compound & symmetry & system & method & remark & result \\
\hline
a single Ru adatom on Mo(110) & - & - & transition-state theory on r²SCAN+rVV10 & this method missed its lab check on barriers & rate per path of hopping in the easiest direction (25 °C) 1.1 s⁻¹; rate per path of hopping in the easiest direction (100 °C) 320 s⁻¹; rate per path of hopping in the easiest direction (250 °C) 200000 s⁻¹; rate per path of hopping in the easiest direction (400 °C) 7.3e+06 s⁻¹ \\
amorphous Si$_3$N$_4$ surface with 4.3 NH$_2$ nm⁻² and 4.3 NH nm⁻² & - & reaction Ru(dmbd)(CO)3 → Ru(dmbd)(CO)2* + CO (Ru(dmbd)(CO)3 = tricarbonyl(2,3-dimethylbutadiene)ruthenium), A = 1.16 nm² per cell & optB88-vdW//r²SCAN+rVV10 & r2SCAN+rVV10 missed its lab check on barriers; its edge-sharing tetrahedra may be unusually reactive; one patch of a glass that a learned potential made; the slab has a lower form & activation barrier (from the adsorbed state) 1.68 eV; transition-state energy (relative to the separated reactants) 0.76 eV \\
hydroxylated (-111) surface of monoclinic ZrO$_2$, with 4.5 bridging OH groups per nm² & - & reaction O-H* + MoO2Cl2 → O-MoO2Cl* + HCl at a full inhibitor layer of bis(dimethylamino)dimethylsilane (bound by SiMe2(NMe2)2 + H* → SiC4H12N* + C2H7N; 2.3 per nm²), 1.33 nm² surface unit cell, gas-phase pressure of 10 Pa & transition-state theory on HSE06-D3(BJ)//r²SCAN+rVV10 & not checked against measurements; an unconfirmed saddle; other bonds change too; the reference layer relaxed to a lower form; with estimated vibrations & log10 of the net rate per site in s⁻¹, ignoring competing reactions (250 °C) -14.5; log10 of the net rate per site in s⁻¹, ignoring competing reactions (400 °C) -11.6; log10 of the net rate per site in s⁻¹, ignoring competing reactions (550 °C) -9.7 \\
bare Cu(111) surface & - & reaction Ru(EtCp)2 → C14H17Ru* + H* (by C-H scission; Ru(EtCp)2 = bis(ethylcyclopentadienyl)ruthenium) at a full inhibitor layer of pyrrole (bound by pyrrole → C4H4N* + ½ H2; 4.0 per nm²), less one molecule per cell,, A = 1.48 nm² per cell & r²SCAN+rVV10 & not checked against measurements & transition-state energy (relative to the separated reactants) 0.58 eV; activation barrier (from the adsorbed state) 1.69 eV; shift of the transition-state energy by the inhibitor (inhibited less uninhibited surface, each at its best site) 0.62 eV; reaction energy (from the separated reactants to the adsorbed products) 0.22 eV \\
(0001)-oriented 4H-SiC whose topmost Si atoms each carry one chemisorbed H & - & reaction Si-H* + aniline → Si-NHPh* + H2, 0.98 nm² surface unit cell, gas-phase pressure of 10 Pa & transition-state theory on optB88-vdW//r²SCAN+rVV10 & r2SCAN+rVV10 missed its lab check on sticking probabilities; on the hexagonally stacked one of this polytype's two terraces & log10 of the net rate per site in s⁻¹, ignoring competing reactions (150 °C) -19.4; log10 of the net rate per site in s⁻¹, ignoring competing reactions (250 °C) -15.9; log10 of the net rate per site in s⁻¹, ignoring competing reactions (350 °C) -13.5; log10 of the net rate per site in s⁻¹, ignoring competing reactions (450 °C) -11.7 \\
amorphous In-Ga-Zn oxide (In:Ga:Zn = 2:1:3) & - & Zn atom (bonded to 4 O; to 5 O without the defect; 3.13 Å from the defect) at interstitial H (charge -1; as H on metal; nearest metals Ga at 1.6 Å, Ga at 2.0 Å, Zn at 2.6 Å, Zn at 3.1 Å and In at 3.3 Å) & LAK on r²SCAN geometries & such values missed their lab check; a learned potential made the glass; usually not the lowest form at this charge & quadrupole coupling C_Q of ⁶⁷Zn 48.6 MHz \\
aluminium nitride & - & point defect S$_\text{N}$, net charge +1 e & DFT-r2SCAN & - & on-site force constant of S (softest direction) 17.8 eV/Å²; on-site force constant of S (intermediate direction) 19.3 eV/Å²; on-site force constant of S (stiffest direction) 19.3 eV/Å² \\
H-passivated Si(100)-2×1 surface made up of H–Si–Si–H dimers & - & band of the symmetric Si-Cl stretch of Cl bonded to Si (mixed with the Si-Si stretch of Si bonded to C, two Cl and Si; one mode per cell) at the reacting site after the step Si-H* + Si(nPr)Cl3 → Si-Si(nPr)Cl2* + HCl, in-plane cell area of 1.2 nm² & DFT-PBEsol & the product may have lower forms & mean length of the stretching bonds 2.077 Å \\
aqueous Si-O scission with the HF/H$_3$O⁺ pair as the etchant (Si(OSiH$_3$)$_3$-OSiH$_3$ cluster for SiO$_2$) & - & associative mechanism, 3 additional explicit waters, preformed etchant complex at 1 mol/L & ωB97M-V/C-PCM//B3LYP-D4 & this method missed its lab check; the change with temperature is unreliable & log10 of the Eyring rate per bond in s⁻¹ (80 °C, 1 mol/L of preassociated etchant) -2.9 \\
monoclinic gallium sesquioxide & - & point defect Ag$_\text{i}$ & r²SCAN with HSE06 band edges & a lower state may be missing & zero phonon line (electron capture at charge +2) 2.99 eV; relaxation energy (electron capture at charge +2) 0.83 eV; mean phonon energy (electron capture at charge +2) 67 meV; classical barrier to nonradiative capture (electron capture at charge +2) 1.40 eV; emission width at 300 K (electron capture at charge +2) 0.60 eV \\
iridium & #225 & vanadium replacing iridium at the 60-degree (1/2)⟨110⟩ dislocation, b = 1/2⟨110⟩, line direction ⟨110⟩, slip plane (111), defect spacing of 8.1 Å along the line & r²SCAN on PBEsol geometries & this method missed its lab check in other metals & binding energy to the dislocation (positive if they attract) 0.22 eV \\
breakup of the free negative ion SbH$_2$I⁻ into SbH$_2$ and I⁻ fragments & - & - & ωB97M-V//ωB97X-D3(BJ) & not checked against measurements & dissociation energy at 0 K 0.43 eV \\
polar orthorhombic ZrO$_2$ doped with 6.25% La (cation-site basis) with both compensating (1.56%) and uncompensated (1.56%) vacancies on the O sites & - & mechanically free, single SQS configuration Zr$_{30}$La$_2$O$_{62}$, uniform polarization flip, spacer layers turn polar and polar layers turn into spacers & HSE06 on r²SCAN+rVV10 geometries & - & theoretical band gap (at the transition state) 1.50 eV \\
a-InGaZnO$_4$ (cooling rate 3 K/ps) & - & Ga atom (bonded to 4 O; 3.04 Å from the defect) at interstitial H (charge +1; as a hydroxyl; nearest metals Ga at 2.3 Å, Ga at 2.4 Å, In at 2.6 Å, Ga at 3.0 Å and Ga at 3.0 Å) & DFT-r2SCAN & not checked against measurements; a learned potential made the glass; without the cell's charged background, about 0.2 eV higher per unit of positive charge; with the core hole its sign may differ & initial-state Ga 1s binding-energy shift (relative to its element's mean in the defect-free film) 0.20 eV; initial-state Ga 1s binding-energy shift (relative to the same atom without the defect) 0.14 eV \\
amorphous In-Ga-Zn oxide (In:Ga:Zn = 2:3:1) & - & In atom (with a share of the trapped electrons; neighbours O at 2.07, 2.14, 2.16 and 2.21 Å; nearest metal Ga at 2.68 Å; 2.1 Å from the defect) at an O vacancy holding one H (charge -1; as H on metal; the missing O was bonded to 1 In and 2 Ga; nearest metals Ga at 1.8 Å, Ga at 1.8 Å, In at 2.1 Å, Ga at 3.6 Å and Ga at 3.6 Å) & LAK ΔSCF on r²SCAN geometries & not checked against measurements; a learned potential made the glass; it may ionize in a larger cell; metals trap two of the electrons, and in HSE06 such forms are almost never as stable as charge +1; without the cell's charged background, about 0.2 eV higher per unit of positive charge & core-level In 3d binding-energy shift (relative to its element's mean in the defect-free film) -0.64 eV \\
gas-phase dissociation Ga(OAc)⁺ → Ga + OAc⁺ (rearranged) & - & - & ωB97M-V//ωB97X-D3(BJ) & not checked against measurements & dissociation energy at 0 K 3.38 eV \\